Task: estimate the r2SCAN result for RbScCr2O8 (space group C2/m).
Answer: static ε_r 8.9